Calculated properties

α-gallium mononitride, S-F pair (S_{N}–Fᵢ), q = 0 by r²SCAN → Bader charge on a single Ga atom at 3.3 Å from the defect centre 1.53 e, Bader charge on a single N atom at 3.6 Å from the defect centre -1.61 e, average Bader charge of 2 N atoms 4.1 Å from the defect center -1.60 e
fluorinated β-Ga2O3(010), with 2.9 terminal F and 8.7 bridging F per nm², surface Ga atom (bonded to 2 O and 3 F; 1.2 Å below the surface's top heavy atom; one of 4 alike) by r2SCAN on r2SCAN+rVV10 geometries (remark: the surface is metastable, as it has a lower form) → Bader charge on Ga in the ground state 2.06 e, atoms-in-molecules (AIM) charge on Ga with the core vacancy present and its charge counted 2.46 e